DFT results

With RPBE//rev-vdW-DF2, we obtain for *CH2CO + *O → *CHCO + *OH on Mo(110) an energy barrier measured from the isolated adsorbed reactants of 1.47 eV.
Calculations on H transfer from HCOOH* to Me-amd* to form HMe-amd* and HCOO* on Ru(10-15) (HMe-amd: N,N'-dimethylacetamidine, Me-amd: N,N'-dimethylacetamidinate) with RPBE//rev-vdW-DF2 yield an energy barrier measured from the isolated adsorbed reactants of 0.50 eV.